Calculated properties

Calculations on a Zn atom (neighbours O at 1.88, 1.96, 2.00 and 2.00 Å; nearest metal In at 3.07 Å; 2.68 Å from the defect) at interstitial H (charge 0; as H on metal; nearest metals Zn at 1.8 Å, Ga at 2.0 Å, Zn at 2.7 Å, In at 3.1 Å and Ga at 3.1 Å) in InGaZnO4 (amorphous, quench rate = 270 K/ps) with LAK on r2SCAN geometries (remark: a learned potential made the glass; the structure isn't a minimum in HSE06; the isotropic part lacks core polarization; this form is never the stable one in HSE06) yield an isotropic ⁶⁷Zn hyperfine coupling of -8.6 MHz, a principal ⁶⁷Zn hyperfine value (smallest in size) of -8.4 MHz, a principal ⁶⁷Zn hyperfine value (middle in size) of -8.5 MHz and a principal ⁶⁷Zn hyperfine value (largest in size) of -8.9 MHz.

With LAK, we obtain for an O vacancy in a stack of amorphous SiO2 sandwiched between Ru(0001) electrodes, with an excess of 1.1 O per nm² (8.0 Å from the electrode's outer plane at interface 2, in the amorphous SiO2, at a site bonded to 2 Si, 10.5×10¹³ per cm²) (remark: one site in one model) a charge state at the electrode's Fermi level of 0.00 e and a number of Bader electrons that the electrode gains from the defect of 0.00.

Calculations on the reaction Hf(NH3)* + 4 Cl* → Hf vacancy + HfCl4(NH3)(g) at a top Hf atom (originally bonded to 4 O and 3 Cl) on m-HfO2(-111) chlorinated to 9.2 Cl per nm² (1.31 nm² cell) with RPBE//r2SCAN+rVV10 (remark: not checked against measurements; includes the strain of a crowded layer; may include a rearrangement of the surface) yield a desorption energy of the etch product of 0.13 eV.

With r2SCAN+rVV10, we obtain for the Ru_2 cluster on OH/H-terminated Si(100)-(2×1) (one OH and one H per dimer, all OH on the same side of the dimer row) (lowest form found, including any reaction with the surface) (remark: an atom lies within the surface; it reacts with the surface, and a lower structure may well be missing) a shortest Ru-Ru distance within the cluster of 3.12 Å, a shortest distance to a surface Si atom of 2.25 Å, a net Bader charge on the cluster of -2.02 e, a net Hirshfeld spin moment on the cluster of 0.0 μB and an adhesion energy against the free cluster frozen in this shape (positive if bound) of 9.14 eV.

With RPBE, we obtain for the (21-31) TB in h.c.p. Hf (remark: the same calculation in r2SCAN missed its lab check; may depend on the cell's size; the boundary is a wide layer) a grain boundary energy of 0.838 J/m².

Calculations on the dissociation of gaseous RuI(CO)3⁻ into RuI(CO)2⁻ and CO with ωB97M-V//ωB97X-D3(BJ) (remark: not checked against measurements; unsure, as CCSD(T) disagrees) yield a dissociation energy at 0 K of 1.34 eV.

With LAK + Landauer transport, we obtain for Ni at the Σ3 (111)[1-10] STGB in bcc Mo (substituting for Mo, 5.82 solute atoms per nm²) (remark: the same calculation in r2SCAN missed its lab check on pure metals' clean boundaries) a specific resistance added to the clean boundary's of -0.139 fΩ m², a specific resistance of 0.665 fΩ m², a mean electron reflection probability of 43.6 % and a Landauer conductance per area of 0.6560 ×10¹⁵ S/m².

With rev-vdW-DF2, we obtain for decomposition of adsorbed Ru(PF3)4 to adsorbed Ru(PF3)3 and adsorbed PF3 on the Ru(0001) surface (remark: this method missed its lab check; the saddle has no imaginary mode on a rigid slab) an activation barrier from the adsorbed reactant of 0.03 eV.

With r2SCAN+rVV10, we obtain for a single Cl adatom on Ir(111) (remark: not checked against measurements) an adsorption energy from the free atom (negative if bound) of -3.189 eV.

With r2SCAN, we obtain for an unsupported (110) film with a thickness of 0.71 nm, made of Al (space group Fm-3m) (5 atomic layers, 300 K, current along [1-10], by projection on atomic spheres) a share of the ballistic conductance (layer 1 from the top) of 21.5 %, a share of the ballistic conductance (layer 2 from the top) of 19.4 % and a share of the ballistic conductance (layer 3 from the top) of 18.3 %.

Calculations on the reaction Al(CH3CH(CH2)CH3)3Cl* → Al(CH3CH(CH2)CH3)3* + Cl* on Al/Ni-terminated NiAl(110) with harmonic transition-state theory on RPBE//rev-vdW-DF2 yield a log10 of the forward rate constant in s⁻¹ (200 °C) of 12.7, a log10 of the forward rate constant in s⁻¹ (300 °C) of 12.8, a log10 of the forward rate constant in s⁻¹ (400 °C) of 12.9 and a log10 of the backward rate constant in s⁻¹ (300 °C, per site at unit coverages) of 12.8.

Calculations on the gas-phase reaction FeCl → Fe + Cl with a collision-limit estimate on ωB97M-V//PBE0-D3(BJ) (remark: not checked against measurements; unsure, as CCSD(T) disagrees; spin-contaminated; a ground state's spin is unsure) yield a log10 of an upper bound on the high-pressure rate constant in s⁻¹ (200 °C) of -22.7, a log10 of an upper bound on the high-pressure rate constant in s⁻¹ (300 °C) of -16.1 and a log10 of an upper bound on the high-pressure rate constant in s⁻¹ (400 °C) of -11.5.

Calculations on an O atom (bonded to 4 In; 3.53 Å from the defect) at interstitial H (charge +1; as a hydroxyl; nearest metals In at 2.7 Å, In at 2.7 Å, In at 2.8 Å, In at 2.8 Å and In at 2.9 Å) in amorphous In-Ga-Zn-O (In:Ga:Zn = 10:1:1) with r2SCAN (remark: not checked against measurements; a learned potential made the glass; without the cell's charged background, about 0.2 eV higher per unit of positive charge; with the core hole its sign may differ) yield an initial-state O 1s binding-energy shift (relative to its element's mean in the defect-free film) of -0.08 eV and an initial-state O 1s binding-energy shift (relative to the same atom without the defect) of 0.27 eV.

Calculations on oxygen vacancy (V_O) in amorphous indium gallium oxide with In:Ga = 1:1 (180-atom sample no. 1) with HSE06 (relaxed in HSE06) + transition-state theory with r2SCAN prefactors (remark: a learned potential made the glass; not checked against measurements; the highest saddle's energy is only estimated) yield a log10 of the defect's diffusivity in cm²/s (at 100 °C, Fermi level at the conduction band minimum, with trapping at charge 0) of -20.5, a log10 of the defect's diffusivity in cm²/s (at 200 °C, Fermi level at the conduction band minimum, with trapping at charge 0) of -16.5, a log10 of the defect's diffusivity in cm²/s (at 300 °C, Fermi level at the conduction band minimum, with trapping at charge 0) of -14.0 and a log10 of the defect's diffusivity in cm²/s (at 400 °C, Fermi level at the conduction band minimum, with trapping at charge 0) of -12.2.

Calculations on a Zn atom (bonded to 4 O; 3.46 Å from the defect) at an O vacancy (charge 0; the missing O was bonded to 1 In, 1 Ga and 2 Zn; nearest metals Ga at 1.7 Å, Zn at 1.7 Å, In at 1.8 Å, Zn at 2.3 Å and In at 3.4 Å) in amorphous In-Ga-Zn-O (In:Ga:Zn = 1:1:2) with HSE06 on r2SCAN geometries (remark: such values missed their lab check; a learned potential made the glass) yield a quadrupole coupling C_Q of ⁶⁷Zn of 30.1 MHz.

With transition-state theory on r2SCAN+rVV10, we obtain for the reaction CoCp2 → Co(C5H5)* + C5H5* (CoCp2 = bis(cyclopentadienyl)cobalt) at a full inhibitor layer of butanethiol (bound by BuSH → C4H9S* + ½ H2; 6.1 per nm²), less one molecule per cell, on Cu(111) (clean surface) (1.48 nm² cell, gas at 10 Pa) (remark: not checked against measurements; a surface atom is drawn up, over an unknown barrier; from a constrained structure, not a true saddle; the final products' energy is unknown; with estimated vibrations) a log10 of the net rate per site in s⁻¹, ignoring competing reactions (150 °C) of -38.4, a log10 of the net rate per site in s⁻¹, ignoring competing reactions (250 °C) of -31.0 and a log10 of the net rate per site in s⁻¹, ignoring competing reactions (350 °C) of -26.0.